crystal & system & theory & remark & result \\
\hline
adsorbate-free β-Ga2O3(010) & etch step *OH + *OH → *O + H2O(g) (H2O forming from OH and a neighbouring OH; once the site has reacted with 2 HF), 1.37 nm² cell & r²SCAN+rVV10 & the initial surface may have a lower form; the surface is metastable, as it has a lower form & position of the slab's highest filled level prior to reaction, with the vacuum level set to zero -6.36 eV; lowest unoccupied orbital energy of the initial slab on the absolute vacuum scale -4.57 eV \\
fluorinated monoclinic ZrO2(-111), with 18.0 F per nm² & etch step *ZrF4 + HCl(g) → *ZrF4-Cl + H (on 1 O), where Cl is shared with Zr (HCl splitting its H-Cl bond), at a site with one Zr that starts bonded to O at 1.97, O at 1.99, O at 2.24, F at 2.02, F at 2.07, F at 2.16 and F at 2.36 Å, 1.33 nm² cell & r²SCAN+rVV10 & the surface is metastable, as it has a lower form & position of the slab's highest filled level prior to reaction, with the vacuum level set to zero -9.62 eV; lowest unoccupied orbital energy of the initial slab on the absolute vacuum scale -4.91 eV \\
H-terminated Ge(111) (one H per surface Ge atom) & etch step (*Ge)3Ge(OH) + H2O(g) + H2O(g) → (*Ge)2Ge(OH)2 + *GeH + H2O(g) (H2O breaking the Ge-Ge back bond, with a second H2O as the proton's relay), 1.25 nm² cell & r²SCAN+rVV10 & its k-points omit Γ, so the gap may be too wide & position of the slab's highest filled level prior to reaction, with the vacuum level set to zero -4.75 eV; lowest unoccupied orbital energy of the initial slab on the absolute vacuum scale -3.27 eV; position of the slab's highest occupied electronic level after the step and loss of any gaseous product (vacuum level set to zero) -4.85 eV \\
β-Si3N4(0001) terminated with 6.0 NH2 and 6.0 NH groups per nm² & reaction N-GaEt2* + N2H4 → N-GaEt(NHNH2)* + C2H6 (co-reactant's ligand exchange; following N-H* + GaEt3 → N-GaEt2* + C2H6; the grafted Ga is bonded to one N and one NH2 of the surface), 1.50 nm² cell & r²SCAN+rVV10 & - & ε_HOMO of the starting slab relative to the vacuum level -4.59 eV; position of the initial slab's lowest empty electronic state relative to E_vac -0.75 eV; ε_HOMO of the product slab relative to the vacuum level after removal of any volatile product -4.24 eV; E_LUMO of the reacted slab vs. vacuum (any gas-phase product removed) -0.72 eV \\
F-terminated Si(110) (one F per surface Si atom) & etch step (*Si)(*SiF)SiF2 + F(g) → (*SiF)SiF3 + *Si• (F• breaking the Si-Si back bond; once the site has reacted with 1 F2), 1.25 nm² cell & r²SCAN+rVV10 & its k-points omit Γ, so the gap may be too wide & position of the slab's highest filled level prior to reaction, with the vacuum level set to zero -7.08 eV; lowest unoccupied orbital energy of the initial slab on the absolute vacuum scale -5.07 eV \\
α-cristobalite SiO2(101) with a single-silanol density of 4.9 nm⁻² & reaction Zn-O-H* + AlMe3 → Zn-O-AlMe2* + CH4 (next cycle's ligand exchange; following O-H* + ZnMe2 → O-ZnMe* + CH4 and then O-ZnMe* + H2O → O-Zn(OH)* + CH4; the grafted Zn is bonded to one O and one OH of the surface), 1.63 nm² cell & r²SCAN+rVV10 & - & ε_HOMO of the product slab relative to the vacuum level after removal of any volatile product -6.46 eV; E_LUMO of the reacted slab vs. vacuum (any gas-phase product removed) -1.90 eV; outward dipole moment change Δμ per cell after the reaction step, relative to the surface before it, excluding any gas-phase product -0.02 e Å \\
(2×1) Si0.5Ge0.5(100) with one hydrogen atom chemisorbed on each atom of the surface dimers & etch step (*Ge)2(*SiH)Ge• + Cl2(g) → (*Ge)2(*SiH)GeCl + Cl(g) (the dangling bond taking Cl from Cl2), 1.22 nm² cell & r²SCAN+rVV10 & its k-points omit Γ, so the gap may be too wide; one random arrangement of the alloy & position of the slab's highest filled level prior to reaction, with the vacuum level set to zero -4.99 eV; lowest unoccupied orbital energy of the initial slab on the absolute vacuum scale -4.10 eV \\
bare GaP(110) slab & etch step *PH2 + *PH → *P + PH3(g) (PH3 forming from PH2 and a neighbouring PH; once the site has reacted with 3 HBr), 1.25 nm² cell & r²SCAN+rVV10 & its k-points omit Γ, so the gap may be too wide; the initial surface may have a lower form & position of the slab's highest filled level prior to reaction, with the vacuum level set to zero -6.21 eV; lowest unoccupied orbital energy of the initial slab on the absolute vacuum scale -4.51 eV \\
clean (-111) face of m-HfO2 & reaction H2S → SH* + H* (dissociative adsorption), 1.31 nm² cell & r²SCAN+rVV10 & - & ε_HOMO of the starting slab relative to the vacuum level -6.86 eV; position of the initial slab's lowest empty electronic state relative to E_vac -2.34 eV; outward dipole moment of the cell at the transition state relative to the unreacted surface -0.01 e Å \\